DFT results

Calculations on an O atom (bonded to 1 In and 2 Ga; 2.82 Å from the defect) at an O vacancy (charge +2; the missing O was bonded to 1 Ga and 3 Zn; nearest metals Zn at 2.3 Å, Zn at 2.4 Å, Zn at 2.6 Å, Ga at 3.0 Å and Zn at 3.4 Å) in amorphous In-Ga-Zn oxide (In:Ga:Zn = 2:1:3) with HSE06 on r2SCAN geometries (remark: such values missed their lab check; a learned potential made the glass) yield a ¹⁷O QCC (C_Q) of 5.36 MHz.
Calculations on an O atom (bonded to 4 Ga; 2.51 Å from the defect) at an O vacancy with two H 4.2 and 7.2 Å away (charge +2; as one H on metal and a hydroxyl; the missing O was bonded to 3 Ga; the metals nearest to the vacant site are Ga at 1.9 Å, Ga at 2.2 Å, Ga at 2.3 Å, Ga at 3.0 Å and Ga at 3.0 Å) in amorphous In-Ga-O with In:Ga = 1:5 with LAK on r2SCAN geometries (remark: such values missed their lab check; a learned potential made the glass) yield a ¹⁷O QCC (C_Q) of -2.57 MHz.
Calculations on an O atom (bonded to 1 Ga and 2 Zn; to 1 Ga and 3 Zn without the defect; 2.86 Å from the defect) at an O vacancy with one H 4.0 Å away (charge -1; as H on metal; the missing O was bonded to 2 Ga and 2 Zn; the metals nearest to the vacant site are Ga at 1.3 Å, Zn at 1.8 Å, Zn at 2.0 Å, Zn at 3.1 Å and Ga at 3.6 Å) in a-InGaZnO (In:Ga:Zn = 1:3:6) with HSE06 on r2SCAN geometries (remark: such values missed their lab check; a learned potential made the glass; metals trap two of the electrons, and in HSE06 such forms are almost never as stable as charge +1; includes a lasting rearrangement of the glass) yield a ¹⁷O QCC (C_Q) of 4.58 MHz.
Calculations on an O atom (bonded to 3 Ga; to 4 Ga without the defect; 3.03 Å from the defect) at an O vacancy holding one H (charge -1; as H on metal; the missing O was bonded to 3 Ga; nearest metals Ga at 1.9 Å, Ga at 2.0 Å, Ga at 2.5 Å, Ga at 2.9 Å and Zn at 3.0 Å) in amorphous Ga-Zn-O with Ga:Zn = 5:1 with HSE06 on r2SCAN geometries (remark: such values missed their lab check; a learned potential made the glass; metals trap two of the electrons; includes a lasting rearrangement of the glass) yield a ¹⁷O QCC (C_Q) of 6.30 MHz.
With r²SCAN, we obtain for an O atom (bonded to 1 Ga and 2 Zn; 2.67 Å from the defect) at an O vacancy holding two H (charge 0; as two H on metals; the missing O was bonded to 1 In and 3 Zn; nearest metals Zn at 1.8 Å, In at 1.9 Å, Zn at 2.0 Å, Zn at 3.2 Å and Zn at 3.2 Å) in amorphous InGaZnO4 of low density (4.75 g/cm³) (remark: such values missed their lab check; a learned potential made the glass; includes a lasting rearrangement of the glass) a ¹⁷O QCC (C_Q) of 5.35 MHz and a η (EFG) of 0.42.
With LAK on r2SCAN geometries, we obtain for an O atom (bonded to 3 In and 1 Zn; 2.65 Å from the defect) at an O vacancy holding one H (charge -1; as H on metal; the missing O was bonded to 1 Ga and 2 Zn; nearest metals Zn at 1.6 Å, Ga at 1.6 Å, Zn at 2.6 Å, Zn at 2.7 Å and Zn at 3.4 Å) in a-InGaZnO (In:Ga:Zn = 2:1:1) (remark: such values missed their lab check; a learned potential made the glass; it may ionize in a larger cell; metals trap two of the electrons, and in HSE06 such forms are almost never as stable as charge +1) a ¹⁷O QCC (C_Q) of 3.57 MHz.
With HSE06 on r2SCAN geometries, we obtain for an O atom (bonded to 2 In and 1 Ga; 2.18 Å from the defect) at an O vacancy with two H 3.5 and 4.1 Å away (charge 0; as two H on metals; the missing O was bonded to 1 In and 2 Ga; the metals nearest to the vacant site are Ga at 2.0 Å, In at 2.0 Å, Ga at 2.3 Å, In at 3.0 Å and In at 3.5 Å) in amorphous In-Ga-O with In:Ga = 1:2 (remark: such values missed their lab check; a learned potential made the glass) a ¹⁷O QCC (C_Q) of 5.86 MHz.
Calculations on an O atom (bonded to 2 In and 2 Zn at 1.88 to 2.30 Å) in amorphous In-Zn oxide (In:Zn = 1:5) (defect-free, quenched sample 3) with HSE06 on r2SCAN geometries (remark: such values missed their lab check; a learned potential made the glass) yield a ¹⁷O QCC (C_Q) of -2.23 MHz.
Calculations on an O atom (bonded to 4 In; 3.38 Å from the defect) at an O vacancy (charge +2; the missing O was bonded to 3 In; nearest metals In at 2.2 Å, In at 2.4 Å, In at 2.6 Å, In at 3.0 Å and In at 3.4 Å) in a-In2O3 with r²SCAN (remark: such values missed their lab check; a learned potential made the glass) yield a ¹⁷O QCC (C_Q) of 1.79 MHz and a η (EFG) of 0.72.
With HSE06 on r2SCAN geometries, we obtain for an O atom (bonded to 1 In and 2 Ga; 2.99 Å from the defect) at an O vacancy holding one H (charge -1; as H on metal; the missing O was bonded to 1 In and 2 Ga; nearest metals Ga at 1.8 Å, In at 2.4 Å, Ga at 2.8 Å, In at 3.4 Å and Ga at 3.5 Å) in a-InGaZnO (In:Ga:Zn = 3:2:1) (remark: such values missed their lab check; a learned potential made the glass; it may ionize in a larger cell; metals trap two of the electrons, and in HSE06 such forms are almost never as stable as charge +1) a ¹⁷O QCC (C_Q) of -4.79 MHz.
Calculations on an O atom (bonded to 1 In and 2 Ga; 3.87 Å from the defect) at interstitial H (charge -1; as a hydroxyl; nearest metals Ga at 2.2 Å, Zn at 2.4 Å, Zn at 2.5 Å, Ga at 2.5 Å and Zn at 2.6 Å) in a-InGaZnO (In:Ga:Zn = 1:2:1) with LAK on r2SCAN geometries (remark: such values missed their lab check; a learned potential made the glass; metals trap two of the electrons, and in HSE06 such forms are almost never as stable as charge +1; includes a lasting rearrangement of the glass) yield a ¹⁷O QCC (C_Q) of 4.71 MHz.
With HSE06 on r2SCAN geometries, we obtain for an O atom (bonded to 4 In at 2.10 to 2.17 Å) in a-InGaZnO (In:Ga:Zn = 4:1:1) (quenched, defect-free, sample ID 5) (remark: such values missed their lab check; a learned potential made the glass) a ¹⁷O QCC (C_Q) of 1.54 MHz.
With HSE06 on r2SCAN geometries, we obtain for an O atom (bonded to 1 In, 2 Ga and 1 Zn at 1.93 to 2.16 Å) in a-InGaZnO (In:Ga:Zn = 1:3:2) (quenched, defect-free, sample ID 6) (remark: such values missed their lab check; a learned potential made the glass) a ¹⁷O QCC (C_Q) of -2.55 MHz.
With LAK on r2SCAN geometries, we obtain for an O atom (bonded to 2 In and 2 Zn; 2.53 Å from the defect) at an O vacancy (charge +2; the missing O was bonded to 1 In and 3 Zn; nearest metals Zn at 1.8 Å, In at 2.5 Å, Zn at 2.5 Å, Zn at 2.6 Å and In at 3.3 Å) in amorphous In-Zn-O with In:Zn = 1:2 (remark: such values missed their lab check; a learned potential made the glass; includes a lasting rearrangement of the glass) a ¹⁷O QCC (C_Q) of 3.20 MHz.
Calculations on an O atom (bonded to 2 In and 2 Ga; 3.88 Å from the defect) at an O vacancy (charge 0; the missing O was bonded to 4 In; nearest metals In at 1.8 Å, In at 1.9 Å, In at 2.4 Å, In at 2.5 Å and Ga at 3.5 Å) in amorphous In-Ga-O with In:Ga = 2:1 with HSE06 on r2SCAN geometries (remark: such values missed their lab check; a learned potential made the glass) yield a ¹⁷O QCC (C_Q) of -3.71 MHz.
Calculations on an O atom (bonded to 2 In, 1 Ga and 1 Zn at 1.89 to 2.39 Å) in a-InGaZnO (In:Ga:Zn = 3:1:1) (quenched, defect-free, sample ID 5) with r²SCAN (remark: such values missed their lab check; a learned potential made the glass) yield a ¹⁷O QCC (C_Q) of 4.40 MHz and a η (EFG) of 0.28.